Task: estimate the transition-state theory on rev-vdW-DF2//r2SCAN+rVV10 (no better than guessing on published processes) result for the initial uptake of MoCl5 after the inhibitor CF3COOH (100 Pa; a layer with a one-molecule gap in each cell wherever it stays) on pair of bare Mo(110) and, as its reference, amorphous SiO₂ with 4.1 OH/nm² (p_precursor = 10 Pa) (remark: this method missed its lab check on sticking probabilities; first steps on ideal surfaces, not a film's selectivity; one patch of a glass that a learned potential made; the limits are for a further step that takes 1 s or no time; the slab has a lower form; this approach missed its lab check on selectivity; uptake on Mo(110) is rough).
Answer: lower bound on log10 of the ratio of uptake rates, Mo(110) to SiO₂, at 250 °C -1.9, lower bound on log10 of the ratio of uptake rates, Mo(110) to SiO₂, at 400 °C -4.5, log10(uptake rate on Mo(110) / uptake rate on SiO₂) at 250 °C, upper limit 2.0 and log10(uptake rate on Mo(110) / uptake rate on SiO₂) at 400 °C, upper limit 2.5